DFT results

Compound; Symmetry; Case; Method; Remark; Result
zinc-blende GaP; F-43m; Te on P's site next to interstitial H; r2SCAN; -; metastable transition level above valence band (+1/0) -0.12 eV
monoclinic O2Zr; -; nearest-neighbor Ca_Zr–C_O pair; r2SCAN; -; "metastable transition level above valence band (+4/+3) 2.52 eV; metastable transition level above valence band (0/-1) 2.73 eV; metastable transition level above valence band (-2/-3) 2.95 eV; metastable transition level above valence band (-3/-4) 2.98 eV"
wurtzite GaN; -; nearest-neighbor F_i–v_Ga pair; HSE06; "v_Ga–F_i(-4) may not be converged; v_Ga–F_i can rearrange into a lower defect"; "metastable transition level above valence band (-3/-4) 2.96 eV; metastable transition level below conduction band (-3/-4) 0.24 eV"
zinc-blende InP; F-43m; nearest-neighbor v_P–Se_P pair; r2SCAN; -; metastable transition level above valence band (+2/+1) 0.63 eV
rutile GeO2; -; nearest-neighbor H_i–N_O pair; r2SCAN; N_O–H_i(+4) may not be converged; "metastable transition level above valence band (+5/+4) -0.86 eV; metastable transition level above valence band (+4/+3) -0.65 eV"
beta-Ga2O3; C2/m; nearest-neighbor H_i–v_O pair; HSE06; the atom fills the vacancy; "metastable transition level above valence band (+2/+1) 1.50 eV; metastable transition level below conduction band (+2/+1) 2.69 eV"
diamond cubic Si; Fd-3m; nearest-neighbor H_i–Sn_Si pair; HSE06; -; "metastable transition level above valence band (+1/0) 0.80 eV; metastable transition level below conduction band (+1/0) 0.35 eV; metastable transition level above valence band (0/-1) 0.58 eV; metastable transition level below conduction band (0/-1) 0.57 eV"
monoclinic HfO2; P21/c; nearest-neighbor O_i–S_O pair; r2SCAN; -; metastable transition level above valence band (-1/-2) 1.89 eV